At the r2SCAN+SOC level, Na2PdTe2 (Cmc21) shows an energy separation of the spin-split valence bands of 49 meV, a spin-splitting coefficient αVB of 0.51 eV Å and a spin-splitting energy ΔE (CB) of 8 meV.

According to r2SCAN+SOC, BiCuW2O8 (P-1, no. 2) has an energy separation of the spin-split valence bands of 0.00 meV, a spin-splitting coefficient αVB of 0.00 eV Å, a spin-splitting energy ΔE (CB) of 0.00 meV and a conduction-band spin-splitting coefficient α of 0.00 eV Å.

At the r2SCAN+SOC level, ZrS2 (P21/m, no. 11) shows an energy separation of the spin-split valence bands of 0.00 meV, a spin-splitting coefficient αVB of 0.00 eV Å, a spin-splitting energy ΔE (CB) of 0.00 meV and a conduction-band spin-splitting coefficient α of 0.00 eV Å.

According to r2SCAN+SOC, C15H15NO (P21, no. 4) has an energy separation of the spin-split valence bands of 0.00 meV and a spin-splitting energy ΔE (CB) of 0.00 meV.

At the r2SCAN+SOC level, Ca3BiP (C2/m) shows an energy separation of the spin-split valence bands of 0.00 meV, a spin-splitting coefficient αVB of 0.00 eV Å, a spin-splitting energy ΔE (CB) of 0.00 meV and a conduction-band spin-splitting coefficient α of 0.00 eV Å.

At the r2SCAN+SOC level, K2U3Te4O18 (P-1, no. 2) shows an energy separation of the spin-split valence bands of 0.00 meV, a spin-splitting coefficient αVB of 0.00 eV Å, a spin-splitting energy ΔE (CB) of 0.00 meV and a conduction-band spin-splitting coefficient α of 0.00 eV Å.

At the r2SCAN+SOC level, Ag2AlBO4 (I-4, no. 82) shows an energy separation of the spin-split valence bands of 28 meV and a spin-splitting energy ΔE (CB) of 0.00 meV.

According to r2SCAN+SOC, SBr3Cl (Pmn21, no. 31) has an energy separation of the spin-split valence bands of 15 meV, a spin-splitting coefficient αVB of 0.28 eV Å, a spin-splitting energy ΔE (CB) of 70 meV and a conduction-band spin-splitting coefficient α of 0.06 eV Å.

According to r2SCAN+SOC, Ca2BiNbO6 (Cmc21, no. 36) has an energy separation of the spin-split valence bands of 0.00 meV and a spin-splitting energy ΔE (CB) of 69 meV.

According to r2SCAN+SOC, C5H6N3Br (P-1, no. 2) has an energy separation of the spin-split valence bands of 0.00 meV, a spin-splitting coefficient αVB of 0.00 eV Å, a spin-splitting energy ΔE (CB) of 0.00 meV and a conduction-band spin-splitting coefficient α of 0.00 eV Å.

According to r2SCAN+SOC, NaSeH (R3m, no. 160) has an energy separation of the spin-split valence bands of 0.00 meV, a spin-splitting energy ΔE (CB) of 0.00 meV and a conduction-band spin-splitting coefficient α of 0.16 eV Å.

According to r2SCAN+SOC, C6H12Cl4Hg2N4 (Fddd, no. 70) has an energy separation of the spin-split valence bands of 0.00 meV, a spin-splitting coefficient αVB of 0.00 eV Å, a spin-splitting energy ΔE (CB) of 0.00 meV and a conduction-band spin-splitting coefficient α of 0.00 eV Å.

According to r2SCAN+SOC, Rb2KAlAs2 (Ibam) has an energy separation of the spin-split valence bands of 0.00 meV, a spin-splitting coefficient αVB of 0.00 eV Å, a spin-splitting energy ΔE (CB) of 0.00 meV and a conduction-band spin-splitting coefficient α of 0.00 eV Å.

At the r2SCAN+SOC level, CsAgCeBr6 (P-31c, no. 163) shows an energy separation of the spin-split valence bands of 0.00 meV, a spin-splitting coefficient αVB of 0.00 eV Å, a spin-splitting energy ΔE (CB) of 0.00 meV and a conduction-band spin-splitting coefficient α of 0.00 eV Å.

At the r2SCAN+SOC level, Ga2Mo3O12 (Pbcn, no. 60) shows an energy separation of the spin-split valence bands of 0.00 meV, a spin-splitting coefficient αVB of 0.00 eV Å, a spin-splitting energy ΔE (CB) of 0.00 meV and a conduction-band spin-splitting coefficient α of 0.00 eV Å.

According to r2SCAN+SOC, ordered Cs1.5Na0.5AgAs (Pm, no. 6) has an energy separation of the spin-split valence bands of 46 meV, a spin-splitting energy ΔE (CB) of 0.00 meV and a conduction-band spin-splitting coefficient α of 0.15 eV Å.

According to r2SCAN+SOC, CaZr(AsO4)2 (I-4m2, no. 119) has an energy separation of the spin-split valence bands of 0.00 meV and a spin-splitting energy ΔE (CB) of 0.00 meV.

According to r2SCAN+SOC, NbBr3 (P-1) has an energy separation of the spin-split valence bands of 0.00 meV, a spin-splitting coefficient αVB of 0.00 eV Å, a spin-splitting energy ΔE (CB) of 0.00 meV and a conduction-band spin-splitting coefficient α of 0.00 eV Å.

At the r2SCAN+SOC level, C12H12BIN2O3 (P-1, no. 2) shows an energy separation of the spin-split valence bands of 0.00 meV, a spin-splitting coefficient αVB of 0.00 eV Å, a spin-splitting energy ΔE (CB) of 0.00 meV and a conduction-band spin-splitting coefficient α of 0.00 eV Å.

At the r2SCAN+SOC level, Th2S5 (Pbcn) shows an energy separation of the spin-split valence bands of 0.00 meV, a spin-splitting coefficient αVB of 0.00 eV Å, a spin-splitting energy ΔE (CB) of 0.00 meV and a conduction-band spin-splitting coefficient α of 0.00 eV Å.

According to r2SCAN+SOC, CdC7H2O6·3H2O (P1) has an energy separation of the spin-split valence bands of 0.00 meV and a spin-splitting energy ΔE (CB) of 0.00 meV.

According to r2SCAN+SOC, Ba3CeRe2N8 (P-3m1, no. 164) has an energy separation of the spin-split valence bands of 0.00 meV, a spin-splitting coefficient αVB of 0.00 eV Å, a spin-splitting energy ΔE (CB) of 0.00 meV and a conduction-band spin-splitting coefficient α of 0.00 eV Å.

At the r2SCAN+SOC level, C4H9Cl3Sn (P21/m, no. 11) shows an energy separation of the spin-split valence bands of 0.00 meV, a spin-splitting coefficient αVB of 0.00 eV Å, a spin-splitting energy ΔE (CB) of 0.00 meV and a conduction-band spin-splitting coefficient α of 0.00 eV Å.

At the r2SCAN+SOC level, monoclinic GaAlO3 shows an energy separation of the spin-split valence bands of 0.00 meV, a spin-splitting coefficient αVB of 0.00 eV Å, a spin-splitting energy ΔE (CB) of 0.00 meV and a conduction-band spin-splitting coefficient α of 0.00 eV Å.

According to r2SCAN+SOC, C8H10N16O5 (C2/c, no. 15) has an energy separation of the spin-split valence bands of 0.00 meV, a spin-splitting coefficient αVB of 0.00 eV Å, a spin-splitting energy ΔE (CB) of 0.00 meV and a conduction-band spin-splitting coefficient α of 0.00 eV Å.

At the r2SCAN+SOC level, C4H14I6N2Pb (P21/c, no. 14) shows an energy separation of the spin-split valence bands of 0.00 meV, a spin-splitting coefficient αVB of 0.00 eV Å, a spin-splitting energy ΔE (CB) of 0.00 meV and a conduction-band spin-splitting coefficient α of 0.00 eV Å.

According to r2SCAN+SOC, La5AgTi2O7S5 (Pnma, no. 62) has an energy separation of the spin-split valence bands of 0.00 meV, a spin-splitting coefficient αVB of 0.00 eV Å, a spin-splitting energy ΔE (CB) of 0.00 meV and a conduction-band spin-splitting coefficient α of 0.00 eV Å.

At the r2SCAN+SOC level, C5H6S4 (C2/c, no. 15) shows an energy separation of the spin-split valence bands of 0.00 meV, a spin-splitting coefficient αVB of 0.00 eV Å, a spin-splitting energy ΔE (CB) of 0.00 meV and a conduction-band spin-splitting coefficient α of 0.00 eV Å.

According to r2SCAN+SOC, YBiO2Se (P21/m, no. 11) has an energy separation of the spin-split valence bands of 0.00 meV, a spin-splitting coefficient αVB of 0.00 eV Å, a spin-splitting energy ΔE (CB) of 0.00 meV and a conduction-band spin-splitting coefficient α of 0.00 eV Å.

According to r2SCAN+SOC, C6H6OS4 (Cc, no. 9) has an energy separation of the spin-split valence bands of 0.00 meV and a spin-splitting energy ΔE (CB) of 0.00 meV.

According to r2SCAN+SOC, RbNa2Au3P2 (R-3m, no. 166) has an energy separation of the spin-split valence bands of 0.00 meV, a spin-splitting coefficient αVB of 0.00 eV Å, a spin-splitting energy ΔE (CB) of 0.00 meV and a conduction-band spin-splitting coefficient α of 0.00 eV Å.

At the r2SCAN+SOC level, ZnGeF6 (R-3, no. 148) shows an energy separation of the spin-split valence bands of 0.00 meV, a spin-splitting coefficient αVB of 0.00 eV Å, a spin-splitting energy ΔE (CB) of 0.00 meV and a conduction-band spin-splitting coefficient α of 0.00 eV Å.